First-principles data

We ran Boltzmann equation in PET-MAD, on a structure that the potential relaxed and DFT didn't on Ba2CaInBi3 (Cmce) (temperature: 300) and found that its off-diagonal share of the lattice thermal conductivity at room temperature in an MLIP-based BTE calculation is 21 %, its four-phonon scattering fraction for heat-carrying phonons at room temperature (BTE, MLIP) is 10 % and its mean free path above which phonons carry half of the heat at room temperature (Boltzmann transport, machine-learned potential) is 37.2 nm.
When IrSbAs (P2$_1$/c) (temperature: 300) is calculated with Boltzmann equation in PET-MAD, on a structure that the potential relaxed and DFT didn't, the off-diagonal share of the lattice thermal conductivity at room temperature in an MLIP-based BTE calculation is 1 %, the four-phonon scattering fraction for heat-carrying phonons at room temperature (BTE, MLIP) is 3 % and the mean free path above which phonons carry half of the heat at room temperature (Boltzmann transport, machine-learned potential) is 101.8 nm.
When Rb$_3$PSe$_4$ (R3c) (temperature: 300) is calculated with Boltzmann equation in PET-MAD, on a structure that the potential relaxed and DFT didn't, the off-diagonal share of the lattice thermal conductivity at room temperature in an MLIP-based BTE calculation is 53 %, the four-phonon scattering fraction for heat-carrying phonons at room temperature (BTE, MLIP) is 22 % and the mean free path above which phonons carry half of the heat at room temperature (Boltzmann transport, machine-learned potential) is 1.3 nm.
When PbB$_2$S$_4$ (I422) (temperature: 300) is calculated with Boltzmann equation in PET-MAD, on a structure that the potential relaxed and DFT didn't, the off-diagonal share of the lattice thermal conductivity at room temperature in an MLIP-based BTE calculation is 6 %, the four-phonon scattering fraction for heat-carrying phonons at room temperature (BTE, MLIP) is 12 % and the mean free path above which phonons carry half of the heat at room temperature (Boltzmann transport, machine-learned potential) is 12.6 nm.
We ran Boltzmann equation in PET-MAD, on a structure that the potential relaxed and DFT didn't on LaKF$_4$ (P4/mmm) (temperature: 300) and found that its off-diagonal share of the lattice thermal conductivity at room temperature in an MLIP-based BTE calculation is 5 % and its four-phonon scattering fraction for heat-carrying phonons at room temperature (BTE, MLIP) is 9 %.
We ran Boltzmann equation in PET-MAD, on a structure that the potential relaxed and DFT didn't on Th$_2$O$_3$S (P4/nmm) (temperature: 300) and found that its off-diagonal share of the lattice thermal conductivity at room temperature in an MLIP-based BTE calculation is 5 %, its four-phonon scattering fraction for heat-carrying phonons at room temperature (BTE, MLIP) is 3 % and its mean free path above which phonons carry half of the heat at room temperature (Boltzmann transport, machine-learned potential) is 20.3 nm.
We ran Boltzmann equation in PET-MAD, on a structure that the potential relaxed and DFT didn't on 3R-RhCuO$_2$ (temperature: 300, grain: 20) and found that its off-diagonal share of the lattice thermal conductivity at room temperature in an MLIP-based BTE calculation is 0.0 %, its four-phonon scattering fraction for heat-carrying phonons at room temperature (BTE, MLIP) is 26 %, its mean free path above which phonons carry half of the heat at room temperature (Boltzmann transport, machine-learned potential) is 64.6 nm and its mean phonon thermal conductivity κ$_{ph}$ at room temperature and 20 nm grain size from the Boltzmann transport equation with a machine-learned interatomic potential is 12.62 W/m·K.
We ran Boltzmann equation in PET-MAD, on a structure that the potential relaxed and DFT didn't on BiAsS$_3$ (P2$_1$2$_1$2$_1$) (temperature: 300) and found that its off-diagonal share of the lattice thermal conductivity at room temperature in an MLIP-based BTE calculation is 25 %, its four-phonon scattering fraction for heat-carrying phonons at room temperature (BTE, MLIP) is 8 % and its mean free path above which phonons carry half of the heat at room temperature (Boltzmann transport, machine-learned potential) is 11.3 nm.